Calculated properties

- normal spinel magnesium orthostannate, element: O: r²SCAN-L mean oxygen-17 absolute shielding 184 ppm, range of ¹⁷O NMR shieldings across sites 0 ppm